First-principles data

At the rSCAN level, AuIn [R-3m] (remark: doubtful: it includes the strain energy of another functional's geometry) shows a ΔE relative to Cmmm of -45.86 meV atom⁻¹.

At the r2SCAN level, FeCo [R-3m] (remark: doubtful: it includes the strain energy of another functional's geometry) shows a ΔE relative to Cmmm of 140.4 meV atom⁻¹.

According to SevenNet-0+D3(BJ) (machine-learned potential), Nb2O5 [P2/m] has a ΔE relative to Cmmm of -0.38 meV atom⁻¹.

According to AM05, RuNbO4 [I-4m2] (remark: doubtful: it includes the strain energy of another functional's geometry) has a ΔE relative to Cmmm of 78.56 meV atom⁻¹.

According to PBE, AsTaO4 [Pnna] has a ΔE relative to Cmmm of -171.1 meV atom⁻¹.

According to LDA, AlAg [R-3m] (starting from the R-3m structure) (remark: doubtful: it includes the strain energy of another functional's geometry) has a ΔE relative to Cmmm of -47.35 meV atom⁻¹.

According to SevenNet-0 (machine-learned potential), SbNbO4 [P21/c] has a ΔE relative to Cmmm of -154.3 meV atom⁻¹.

At the PBEsol level, CuPt [P-6m2] (remark: doubtful: it includes the strain energy of another functional's geometry) shows a ΔE relative to Cmmm of -53.41 meV atom⁻¹.

At the revPBE level, Co3Rh [Pm-3m] (remark: doubtful: it includes the strain energy of another functional's geometry) shows a ΔE relative to Cmmm of -7.30 meV atom⁻¹.

According to PBE, B2 MoW (remark: doubtful) has a ΔE relative to Cmmm of -12.74 meV atom⁻¹.

According to LDA (VWN), AgNb [Pm-3m] (remark: doubtful: it includes the strain energy of another functional's geometry) has a ΔE relative to Cmmm of 299.7 meV atom⁻¹.

At the PET-OMat-S (machine-learned potential) level, CoAg [R-3m] shows a ΔE relative to Cmmm of -41.35 meV atom⁻¹.

According to HSEsol, Ta2O5 [Cmmm] (starting from the P2/m structure) (remark: doubtful: it includes the strain energy of another functional's geometry) has a ΔE relative to Cmmm of 0.02 meV atom⁻¹.

At the MACE-MPA-0 (machine-learned potential) level, Ni2Fe [Fd-3m] shows a ΔE relative to Cmmm of 177.3 meV atom⁻¹.

At the PBEsol level, V2S5 [I4/mmm] (remark: doubtful: it includes the strain energy of another functional's geometry) shows a ΔE relative to Cmmm of 95.18 meV atom⁻¹.

According to MACE-MPA-0 (machine-learned potential), TiSi [Fm-3m] has a ΔE relative to Cmmm of 99.95 meV atom⁻¹.